Calculated properties

Crystal, Symmetry, Method, Remark, Intrinsic carrier concentration at 600 K [per cm³], Intrinsic carrier concentration at 900 K [per cm³]
ZrRhBi, F-43m, r2SCAN + SOC, "The undoped crystal's own electrons and holes change the coefficient by 10 μV/K or more up to 10¹⁸ per cm³ at 900 K, and the second set's often at heavier doping and lower temperature too. Those values hang on the gap, and on giving electrons and holes the same relaxation time. HSE06 gives these bands a gap of 1.25 eV", 7.8e+15, 4.6e+17